Computed values

| Formula | Case | Method | Remark | Binding energy (positive if bound) relative to interstitial H 5.0 Å into the Al0.25Ga0.75N (Fermi level at the CBM of GaN) [eV] |
|---|---|---|---|---|
| O on N's site with added H near the interface of pseudomorphic Al0.25Ga0.75N on GaN(0001) | 3.4 Å into the Al0.25Ga0.75N from interface 1, the Ga face, (0001), of GaN against Al0.25Ga0.75N | DFT (r2SCAN) | one site in one model; not checked against measurements | 0.56 |